With transition-state theory on rev-vdW-DF2//r2SCAN+rVV10, we obtain for the reaction H2(g) + CH3* → H* + CH4(g) (exchange with a surface group; the molecule's H atom bonds to the surface group's C atom, and the rest of the molecule stays on the surface) at a surface In atom on otherwise bare InN(10-10) (neighbouring N atom carrying H, lateral cell area 1.61 nm²) (remark: not checked against measurements) a decadic logarithm of the rate per available site in 1/s, from the gas phase over the barrier, at 1 Torr and 400 °C of -4.3, a decadic logarithm of the rate per available site in 1/s, from the gas phase over the barrier, at 1 Torr and 550 °C of -3.0 and a decadic logarithm of the rate per available site in 1/s, from the gas phase over the barrier, at 1 Torr and 700 °C of -2.0.

With PBE0-D3(BJ)/SMD//B3LYP-D4, we obtain for wet-chemical scission of the tin silicate model compound SnF3–OSi(OH)3 at its Sn–O bond by aqueous H2O2 along a pathway that conserves the O–O bond (extra explicit waters: 3, etchant: 1 M, path: new group binds to the metal first) (remark: this method missed its lab check; the metal has fewer neighbors than in many solids, so may react far more easily than its film; the metal may hold too few waters; ωB97M-V's barriers on metals are below measured ones; forms with a further bridge, which can be much lower, were left out) a ΔG‡(25 °C, largest rise from reactants or any earlier minimum) of 71.0 kJ/mol and a log₁₀(k_TST/s⁻¹) per bond (25 °C, [etchant] = 1 M) of 0.4.

Calculations on an O atom (in C8H20N2OTa; bonded to H and Ta, and to Ga of the surface) of the adsorbed product of the step O-Ta(NtBu)(NEt2)2* + H2O → O-Ta(NtBu)(NEt2)(OH)* + HNEt2 (earlier: Ta(NtBu)(NEt2)3 binds at O-H and loses NEt2 as HNEt2) on am-InGaZnO4 with a surface OH concentration of 6.9 per nm² (at a coverage of 0.86/nm²) with HSE06 ΔSCF on r2SCAN+rVV10 geometries (remark: not checked against measurements; one small patch, and a learned potential made the glass; the surface is metastable, as it has a lower form; the product may have lower forms) yield a ΔBE(O 1s) vs. gas-phase H2O (reference O bonded to 2 H) of -3.02 eV.

Calculations on Cu replacing Al (CuAl) in luzonite-type Ga3AlAs4 (alloy with ordered site occupancies) with DD-RSH-CAM (remark: this method missed its lab check on levels) yield a photoluminescence linewidth at 300 K for recombination of a conduction-band electron with the defect in charge state -1 of 0.23 eV.

Calculations on Cp ligand loss, Al(N(CH3)2)2(C5H5)(ads) → Al(N(CH3)2)2(ads) + C5H5(ads), on the Al-terminated Ni2Al3(10-11) surface with r2SCAN+rVV10//rev-vdW-DF2 (remark: the same calculation in rev-vdW-DF2 missed its lab check) yield a transition-state energy referenced to the vapor-phase reactant of -3.04 eV.

With HSE06 (relaxed in HSE06), we obtain for hydrogen interstitial (H_i) in amorphous In-Si oxide with In:Si = 14:1 (EF at CBM, ½H2 as reference state, 152-atom structure no. 4) (remark: a learned potential made the glass; the activation energy is too high, to judge by measurements on In-Ga-Zn oxides) a formation plus migration energy for long-range diffusion, from the lowest-energy site, charge state +1 of -0.22 eV.

With DFT-r2SCAN, we obtain for a Zn atom (bonded to 4 O; 3.33 Å from the defect) at an O vacancy holding one H (charge +1; as H on metal; the missing O was bonded to 2 In and 2 Zn; nearest metals Zn at 2.0 Å, In at 2.1 Å, In at 2.4 Å, Zn at 2.5 Å and Zn at 3.5 Å) in amorphous In-Ga-Zn oxide (In:Ga:Zn = 2:1:3) (remark: not checked against measurements; a learned potential made the glass; without the cell's charged background, about 0.2 eV higher per unit of positive charge; with the core hole its sign may differ) an initial-state Zn 1s core-level binding energy shift relative to the Zn average in the defect-free film of -0.03 eV and a Zn 1s binding energy shift in the initial-state approximation, relative to the same atom without the defect of 0.03 eV.

With RPBE//r2SCAN+rVV10, we obtain for the removal of one surface atom as Ta(g) on initially unpassivated cubic TaN(100) with oxygen adsorbed to an areal density of 15.6 atoms/nm² (0.77 nm² slab cell) (remark: not checked against measurements; a rebuilt layer, which a real surface needn't reach; an upper bound; r2SCAN+rVV10's magnetism here may be an artefact; the slab may be too thin; the starting surface has a lower form) a ΔE_removal at the most favorable site found, with any ligands drawn from the surface of 12.41 eV.

Calculations on zinc blende GaN with Sr on 4.17% of the cation sites and Si on 4.17% of the cation sites (stress-free, one quasi-random Ga44Sr2Si2N48 cell) with r2SCAN+rVV10 (remark: not checked against measurements) yield a relative energy with respect to the wurtzite phase of 32.9 meV per formula unit.

Calculations on tungsten carbide in P-6m2 (structure type WC, [0001] tensile test at a constant 8 GPa confining pressure, otherwise relaxed, stress and strain zeroed after hydrostatic loading) with DFT-r2SCAN yield a minimum eigenvalue of the acoustic tensor at 10% tensile strain of 210.7 GPa and a minimum eigenvalue of the acoustic tensor at 12.5% tensile strain of 175.7 GPa.

Calculations on a vacancy–Mg defect pair (VC–MgC) in diamond (carbon) (charge -2, spin 1, about D3d symmetry, nucleus: C with 4 C at 1.50 to 1.55 Å, 1.5 Å from the atom with the most spin, mean of 6 alike) with DFT-HSE06 yield a ¹³C Fermi contact term a of -5.07 MHz, a ¹³C anisotropic hyperfine parameter b (A∥ = a + 2b) of 0.40 MHz, an atomic spin population (Voronoi partitioning) of -0.003 electrons, a s-orbital spin population in the atom's PAW sphere of -0.002 electrons and a p-projected spin magnetization within the atom's PAW sphere of -0.006 electrons.

With DFT-r2SCAN, we obtain for an O atom (bonded to 2 In and 2 Ga; 3.34 Å from the defect) at interstitial H (charge -1; as a hydroxyl; nearest metals Ga at 2.3 Å, In at 2.5 Å, In at 2.5 Å, In at 2.8 Å and Ga at 3.1 Å) in indium gallium oxide (amorphous, 1 In per 2 Ga) (remark: such values missed their lab check; a learned potential made the glass; metals trap two of the electrons, and in HSE06 such forms are almost never as stable as charge +1; includes a lasting rearrangement of the glass; the sign means little, as η is near 1) a ¹⁷O QCC (C_Q) of 2.03 MHz and an asymmetry ηQ of the quadrupole coupling tensor of 0.94.

With r2SCAN+rVV10//rev-vdW-DF2, we obtain for CF2O* → CFO* + F* on Rh(100) (remark: the same calculation in rev-vdW-DF2 missed its lab check) an activation energy from the adsorbed reactant of 0.14 eV and a transition-state energy referenced to the vapor-phase reactant of -0.97 eV.

With DFT-PBEsol, we obtain for the band of the Si-O stretch of O bonded to Hf and Si (mixed with the Hf-O stretch of O bonded to Hf and Si; one mode per cell) at the reacting site after the step O-HfCl3* + H2O2 → O-HfCl2(OOH)* + HCl (earlier: HfCl4 binds at O-H and loses Cl as HCl) on OH-terminated α-cristobalite SiO2(101) with 4.9 single Si-OH groups per nm² (1.6 nm² per periodic cell) (remark: the product may have lower forms) a mean length of the bonds involved in the stretch of 1.629 Å.

Calculations on CHCCCHCO* → CHCCCH* + CO* on Ir(100) with harmonic transition-state theory on rev-vdW-DF2 (remark: this method missed its lab check on barriers) yield a log10 k_fwd (s⁻¹) at 200 °C of 9.8, a log10 k_fwd (s⁻¹) at 300 °C of 10.4, a log10 k_fwd (s⁻¹) at 400 °C of 10.8 and a log10 of the reverse reaction rate per site in s⁻¹ at unit coverages and 300 °C of -1.4.

Calculations on the etch step (*N)2(*NH)SiF + CH3F(g) → (*N)2SiF2 + *NH(CH3) (CH3F breaking the Si-N back bond (to *NH)) on β-Si3N4(0001) surface with 6.0 F atoms and 6.0 NH groups per nm² (A_cell = 1.50 nm²) with RPBE//r2SCAN+rVV10 (remark: not checked against measurements; the path runs on past a lower adduct) yield an energy of the product state with respect to the non-interacting reactants of 2.95 eV.

With binary-encounter-Bethe (BEB) theory on G0W0 levels//ωB97X-D3(BJ), we obtain for gaseous SiF(NH2)2 (name: diamidofluorosilicon) (remark: not checked against measurements) an incident electron energy at maximum ionization cross section of 81 eV.

With DFT-r2SCAN, we obtain for indium arsenide in F-43m (pulled along [100] under a steady isostatic pressure of 8 GPa, otherwise free to deform, stress and strain zeroed after pressurization) (remark: past the first instability in r2SCAN) a strain enthalpy at 32.5% tensile strain of 472.5 meV atom⁻¹.

Calculations on the 4H polytype of SiC (P6₃mc) with magnesium substituted for 6.25% of its silicon atoms (3.0×10²¹ dopants per cm³) (periodic array of neutral dopants, site beside 4 C (quasi-cubic), at the undoped r2SCAN lattice, site symmetry 3m) with DFT-r2SCAN (remark: not checked against measurements; another form is close in energy, and other methods may prefer it) yield a direction-averaged linear strain of the lattice at zero stress of 0.705 %, a strain along the c axis if the cell were allowed to relax of 0.890 %, a lattice strain perpendicular to the c axis upon cell relaxation of 0.613 %, a linear lattice strain per unit dopant concentration of 2.33 Å3 and a calculated strain-only band gap change ΔEg on doping of -0.013 eV.

With B2GP-PLYP-D3(BJ)//ωB97X-D3(BJ), we obtain for the gas-phase ion-pair formation e⁻ + CrCp(CO)2(NO) → CrCp(CO)(NO)⁻ + CO⁺ + e⁻ (remark: not checked against measurements; the double hybrid and the other functionals disagree) a thermochemical reaction threshold ΔE(0 K) of 17.07 eV.

Calculations on CH3CO adsorbed on the Al/Cu-terminated (001) surface of η2-CuAl, indexed with b < c < a with rev-vdW-DF2 yield a Bader charge on the adsorbate (net) of -1.03 e, a Δφ on adsorption at 1.23 nm² per adsorbate of -0.20 eV and a highest unscaled harmonic adsorbate frequency ω_max of 3029 1/cm.

Calculations on H2 adsorbed on Al-terminated RuAl(100) precovered with 7.4 CH3 per nm² (1.07 nm² cell) with optB88-vdW//rev-vdW-DF2 (remark: the same calculation in rev-vdW-DF2 missed its lab check on clean surfaces; a stray imaginary mode, so a lower structure may lie near) yield an adsorption energy E_ads (negative = bound) of -0.07 eV and a change in adsorbate binding energy from the clean surface (positive = weakened, negative = strengthened) of -0.01 eV.

With DD-RSH-CAM, we obtain for Ca replacing Zn (CaZn) in Zn4SeS3 in P-43m (alloy with ordered site occupancies) a closest calcium–sulfur distance, charge state +2 of 2.61 Å, a magnitude of the Ca displacement from its lattice site for defect charge +2 of 1.44 Å, a closest calcium–sulfur distance, charge state 0 of 2.60 Å and a magnitude of the Ca displacement from its lattice site for defect charge 0 of 0.11 Å.

With DFT-r2SCAN, we obtain for Mn migration by the vacancy mechanism in IrAl in Pm-3m (on Ir's site, paired with a vacancy of Ir) a Bader charge on Mn in the most stable configuration of -1.05 e, a local magnetic moment on Mn in the most stable configuration of 0 Bohr magnetons, a ground-state relaxation volume of -8.8 Å3, a d_min(Mn-Al) in the lowest-energy configuration of 2.51 Å and a d_min(Mn-Ir) in the lowest-energy configuration of 3.01 Å.